{"formula": "HfRu2Si2", "sg": "#139", "case": "(100) surface plane, 8.1 Å thick", "xc": "PET-OMAD-S (machine-learned potential)", "surface energy σ [J/m²]": 2.5}
{"formula": "RbSrCl2Br", "sg": "P4/mbm", "case": "(100) surface, 11.4 Å film", "xc": "PBEsol+D3(BJ)", "remark": "doubtful: it includes the strain energy of another functional's geometry", "surface energy σ [J/m²]": 0.3}
{"formula": "magnesium sulfate (MgSO4)", "sg": "#141", "case": "(110) surface plane, 4.7 Å thick", "xc": "PBEsol", "surface energy σ [J/m²]": 0.4}
{"formula": "ordered In0.2Ga0.8As0.4Sb0.6", "sg": "#160", "case": "(11-20) surface plane, 8.5 Å thick", "xc": "r2SCAN", "surface energy σ [J/m²]": 0.5}
{"formula": "MnCo5Ga4", "sg": "#123", "case": "(110) surface plane, 8.0 Å thick", "xc": "MACE-MPA-0 (machine-learned potential)", "surface energy σ [J/m²]": 1.6}
{"formula": "Co3Pt4Cu", "sg": "#123", "case": "(110) surface plane, 7.6 Å thick", "xc": "optB88-vdW", "remark": "doubtful: it includes the strain energy of another functional's geometry", "surface energy σ [J/m²]": 2.4}
{"formula": "Ta2NbWRu2", "sg": "#65", "case": "(100) surface plane, 8.9 Å thick", "xc": "WC", "remark": "doubtful: it includes the strain energy of another functional's geometry", "surface energy σ [J/m²]": 2.9}
{"formula": "Na2CdSiSe4", "sg": "#82", "case": "(100) surface plane, 16.7 Å thick", "xc": "PET-MAD-S 1.6 (machine-learned potential)", "surface energy σ [J/m²]": 0.3}
{"formula": "InAl2NP2", "sg": "#44", "case": "(100) surface plane, 9.4 Å thick", "xc": "vdW-DF2", "remark": "doubtful: it includes the strain energy of another functional's geometry", "surface energy σ [J/m²]": 1.0}
{"formula": "Sr3Ti2O6", "sg": "I4/mmm", "case": "(101) surface, 7.6 Å film", "xc": "r2SCAN", "surface energy σ [J/m²]": 1.0}
{"formula": "Ta2InSe2S2", "sg": "#44", "case": "(100) surface plane, 8.5 Å thick", "xc": "PBEsol", "surface energy σ [J/m²]": 1.1}
{"formula": "CeSbTe", "sg": "#129", "case": "(001) surface plane, 9.0 Å thick", "xc": "PBEsol", "surface energy σ [J/m²]": 0.4}